DFT results

With PET-OMAD-S+D3(BJ) (machine-learned potential), we obtain for C$_{6}$H$_{21}$AlN$_{3}$P (space group Cc, No. 9) a cell volume per atom of 8.6 A^3/atom.

Calculations on Al2 O1 Sc4 (space group I4/mmm, No. 139) with MACE-MPA-0 (machine-learned potential) yield a cell volume per atom of 19.2 A^3/atom.